Simulation summary

HSEsol predicts that InGaO3 (indium gallium oxide) (Cm) (+1% uniaxial deformation along [010]) (remark: doubtful: it includes the strain energy of another functional's geometry) has an E_strained − E_unstrained of 2.602 meV/atom.
GGA-PBEsol predicts that HfTi3O8 (hafnium titanium oxide) (Cm) (sheared by +4.5% between the [100] and [010] axes) has an E_strained − E_unstrained of 2.815 meV/atom and a shear stress of 1.618 GPa.
SevenNet-0 (machine-learned potential) predicts that fluorite-type CoSi2 (Fm-3m) (+2% uniaxial strain along [111]) has an E_strained − E_unstrained of 0.809 meV/atom and a uniaxial stress (tension positive) of 1.065 GPa.
SevenNet-l3i5 (machine-learned potential) gives intermetallic Nb2WMo3 (Cmm2) (biaxial ε∥ = -1%, (001) plane) an E_strained − E_unstrained of 2.328 meV/atom and an average of the two in-plane principal stresses (tension taken as positive) of -2.329 GPa.